Au4Ag4Pd (space group I4/mmm) | r2SCAN | absorptive part of the interband relative permittivity at 0.5 eV 114 | absorptive part of the interband relative permittivity at 0.75 eV 41 | absorptive part of the interband relative permittivity at 1 eV 16 | absorptive part of the interband relative permittivity at 1.25 eV 9.5 | absorptive part of the interband relative permittivity at 1.5 eV 7.8 | absorptive part of the interband relative permittivity at 2 eV 8.8